{"formula": "Ba3Si3ON5Cl", "sg": "Cc", "xc": "r²SCAN", "c-axis hole mass mh,c [m_0]": 0.42, "b-axis hole effective mass [m_0]": 2.3, "mh* normal to the bc plane [m_0]": 7.6}
{"formula": "SrNiGe2Si", "sg": "I4mm", "xc": "r²SCAN", "(ρλ)_max (worst transport axis) [×10⁻¹⁶ Ω m²]": 18.6}
{"formula": "Cd6Si6O17(OH)2", "sg": "P-1", "xc": "r²SCAN", "volume [Å³ per atom]": 12.9}
{"formula": "ErCuAl", "sg": "P-62m", "xc": "r²SCAN", "minimum Cu–Al interatomic distance [Å]": 2.57, "minimum Er–Cu interatomic distance [Å]": 2.88}
{"formula": "MnCo3Ga2", "sg": "Cmmm", "xc": "r²SCAN", "C44 [GPa]": 122, "C55 [GPa]": 141, "C66 [GPa]": 69.0}
{"formula": "Mn2NbAl", "sg": "Fm-3m", "xc": "r²SCAN+SOC", "local orbital moment on Nb for spin quantisation along the a axis [μB]": -0.018}
{"formula": "Pt3Ge", "sg": "I4/mcm", "xc": "r²SCAN", "reflectivity at 450 nm [%]": 57, "reflectivity at 550 nm [%]": 56, "reflectivity at 633 nm [%]": 58, "reflectivity at 650 nm [%]": 58}
{"formula": "ZrMn2C2", "sg": "P-3m1", "xc": "r²SCAN", "absorption cross section per unit volume of a small sphere in water from 400 to 700 nm [μm²/μm³]": 17, "absorption cross section per unit volume of a small sphere in water from 700 to 1350 nm [μm²/μm³]": 5.7}
{"formula": "ZrIr", "sg": "P2_1/m", "xc": "r²SCAN", "ε2^inter(3 eV)": 17, "ε2^inter(5 eV)": 15}
{"formula": "RbNiPaTe4", "sg": "P2_1/m", "xc": "r²SCAN", "spin-wave stiffness constant D [meV Å²]": 185, "exchange stiffness [pJ/m]": 0.09}
{"formula": "Cu2NiGe", "sg": "I4/mmm", "xc": "r²SCAN", "Cu 3d PDOS per atom integrated over occupied states": 9.7, "copper 3d band centre (filled states only, Fermi level at zero) [eV]": -3.32, "Ni 3d PDOS per atom integrated over occupied states": 9.0, "nickel 3d band centre (filled states only, Fermi level at zero) [eV]": -1.79, "Ge 4s PDOS per atom integrated over occupied states": 1.5, "germanium 4s band centre (filled states only, Fermi level at zero) [eV]": -9.49}
{"formula": "barium vanadium trisulfide", "sg": "Cc", "xc": "r²SCAN", "density of states effective mass for electrons [m_0]": 2.5, "conduction band effective density of states Nc at 300 K [cm⁻³]": 9.8e+19, "energy separation to the next conduction band of the same spin [eV]": 0.00, "energy separation to the opposite-spin conduction band minimum [eV]": 0.19, "effective mass of holes [m_0]": 4.7, "hole density-of-states effective mass [m_0]": 3.9}
{"formula": "C10H8ClN3O4", "sg": "P-1", "xc": "r²SCAN+rVV10 shifted to the HSE06 gap", "refractive index n (λ → ∞)": 1.90, "clamped-ion dielectric permittivity ε(∞)": 3.60, "n(589 nm)": 2.07, "birefringence in the long-wavelength limit": 0.665, "589 nm birefringence": 0.988, "photon energy at which the direct absorption coefficient reaches 1 μm⁻¹ [eV]": 2.70}
{"formula": "Na3Mn2TiSe6", "sg": "C2/m", "xc": "r²SCAN", "saturation magnetization [T]": 0.40, "spin polarization P at the Fermi energy [%]": 100}
{"formula": "Co2RuIr2", "sg": "P-3m1", "xc": "r²SCAN", "mean Bader charge on cobalt atoms [e]": 0.19, "mean Bader charge on ruthenium atoms [e]": 0.23, "mean Bader charge on iridium atoms [e]": -0.31}
{"formula": "Ti4C3Sb", "sg": "P6_3/mmc", "xc": "r²SCAN", "bare Drude plasma energy [eV]": 4.17, "smallest principal Drude plasma energy ħω_p [eV]": 2.93, "lowest volume plasmon energy Ep [eV]": 20.96, "plasmonic quality factor −ε1/ε2 at 633 nm": 0.08, "solar absorptance at zero transmittance [%]": 43, "daylight transmittance of a 10 nm film [%]": 30}
{"formula": "Ba2UTiTe7", "sg": "Pnma", "xc": "HSE06", "calculated bandgap energy [eV]": 0.00}
{"formula": "Y2Mg7", "sg": "R-3m", "xc": "r²SCAN", "volume [Å³ per atom]": 25.3}
{"formula": "BaFe8As4", "sg": "I4/m", "xc": "r²SCAN", "maximum sphere-projected spin moment [μB]": 2.86, "E(best non-AM order) − E(best AM order) [meV per magnetic atom]": -113}
{"formula": "RbNpSe2", "sg": "R-3m", "xc": "r²SCAN+rVV10", "saturation magnetization [T]": 0.36}
{"formula": "Rb2HgPb", "sg": "Cmcm", "xc": "r²SCAN shifted to the HSE06 gap", "refractive index n (λ → ∞)": 3.72, "clamped-ion dielectric permittivity ε(∞)": 13.9, "n(589 nm)": 2.88, "birefringence in the long-wavelength limit": 0.862, "589 nm birefringence": 1.505, "photon energy at which the direct absorption coefficient reaches 1 μm⁻¹ [eV]": 0.66}
{"formula": "RbK5I6", "sg": "C2/m", "xc": "r²SCAN shifted to the HSE06 gap+SOC", "photon energy at which the direct absorption coefficient reaches 1 μm⁻¹ [eV]": 4.73, "calculated offset of the absorption onset above the band gap [eV]": 0.04, "photon energy at which the direct absorption coefficient reaches 10 μm⁻¹ [eV]": 5.71, "linear absorption coefficient (direct transitions, 589 nm) [per μm]": 0.00, "ideal PCE at 0.5 μm absorber thickness (direct transitions only) [%]": 0.0}
{"formula": "Ca2Cu3Ge", "sg": "P6_3/mmc", "xc": "r²SCAN", "Ca 3d PDOS at EF (states/eV/Ca atom)": 0.56, "Cu 3d PDOS at EF (states/eV/Cu atom)": 0.10, "Ge 4s PDOS at EF (states/eV/Ge atom)": 0.028, "Ge 4p PDOS at EF (states/eV/Ge atom)": 0.37}
{"formula": "Mn5Ge3", "sg": "C2/c", "xc": "r²SCAN", "density of states at the Fermi level [per eV per atom]": 0.58}
{"formula": "CaRh2Zn3", "sg": "P6/mmm", "xc": "r²SCAN", "principal EFG component Vzz at the Ca site [×10²¹ V/m²]": 6.45, "ηQ(Ca)": 0.00, "absolute value of the nuclear quadrupole coupling constant of calcium [MHz]": 6.36, "highest nuclear quadrupole resonance frequency of calcium [MHz]": 1.36, "principal EFG component Vzz at the Rh site [×10²¹ V/m²]": 3.06, "ηQ(Rh)": 0.00}
{"formula": "Ho5Au2Sb", "sg": "I4/mcm", "case": "121Sb Mössbauer spectrum", "xc": "r²SCAN", "δ(Sb) relative to InSb [mm/s]": 1.73, "Mössbauer quadrupole coupling of antimony [mm/s]": 2.44, "principal EFG component Vzz at the Sb site [×10²¹ V/m²]": -5.56, "ηQ(Sb)": 0.00}
{"formula": "RbTlCa2F6", "sg": "Fm-3m", "xc": "r²SCAN", "density of states effective mass for electrons [m_0]": 2.2, "conduction band effective density of states Nc at 300 K [cm⁻³]": 8.4e+19, "energy difference between the first and second conduction bands [eV]": 0.81, "effective mass of holes [m_0]": 2.1, "hole density-of-states effective mass [m_0]": 9.1, "effective density of states at the valence band edge at 300 K [cm⁻³]": 6.9e+20}
{"formula": "Rb2RhI2Br4", "sg": "Fmmm", "xc": "r²SCAN+rVV10", "net magnetic moment μ [μ_B/atom]": 0.11}
{"formula": "CaSc2I6", "sg": "P-1", "xc": "r²SCAN+rVV10", "maximum sphere-projected spin moment [μB]": 0.66}
{"formula": "In2CrCl4", "sg": "I4/mmm", "xc": "r²SCAN+U+rVV10", "L* value": 44, "colour parameter a*": -2, "b*": -2, "CIELAB chroma C*": 3}
{"formula": "Pd5AuIn4", "sg": "P4/mmm", "xc": "r²SCAN", "plasma frequency ωp [eV]": 6.66, "root-mean-square Fermi velocity [×10⁵ m/s]": 9.47, "resistivity–mean free path product (ρλ) [×10⁻¹⁶ Ω m²]": 10.8, "smallest principal plasma frequency [eV]": 5.61, "ωp,max [eV]": 7.12, "best-axis ρλ [×10⁻¹⁶ Ω m²]": 9.58}
{"formula": "Pd5Au", "sg": "C2/m", "xc": "r²SCAN", "net magnetic moment μ [μ_B/atom]": 0.28}